Computed values

According to DFT-HSE06, hexagonal Ni2CoRu (11-20) in P-6m2 (5.1-Å-thick slab) (remark: doubtful: the run may have ended in a false, metastable or unconverged electronic or spin state) has a magnetization M of 1.4 μ_B/atom.
At the DFT-HSE06 level, tetragonal Tl2Pd (101) in I4/mcm (8.7-Å-thick slab) shows a workfunction of 3.9 eV.
At the MACE-MPA-0 (machine-learned potential) level, SnSi3O8 in P3m1 shows a volume per atom of 20 Å^3/atom.
At the HISS level, tetragonal In4TaTi5 (101) in P4/mmm (11.7-Å-thick slab) shows a workfunction of 3.7 eV.
According to HSE12s, rhombohedral Cr4V3 in R3m (remark: doubtful: it relaxed to a cell whose proportions differ from the given one's by over 8%) has a density of states within about 0.4 eV of the Fermi energy of 0.520 states/eV per atom.
According to DFT-PBEsol, monoclinic FeCr4 in C2/m has a lattice parameter a of 11.62 Å, a lattice constant b of 3.978 Å, a unit-cell parameter c of 2.406 Å, a density ρ of 7.952 g/cm3, a mean distance to the closest neighbouring atom of 2.406 Å and an angle between the a and c axes of the conventional cell of 97.89 deg.
According to DFT-r2SCAN, rhombohedral LuFrS2 (11-20) in R-3m (4.0-Å-thick slab) has a conduction band minimum below the vacuum level of 1.8 eV.
At the DFT-PBEsol level, In(Pd) in tetragonal ZnPdLa4 in P4/mcc (site fraction 1/4) shows a lattice parameter a of 7.642 Å, a unit-cell parameter c of 5.714 Å, a mean distance between the dopant and its 10 nearest neighbours of 3.202 Å and a change in cell volume per atom of 0.995 %.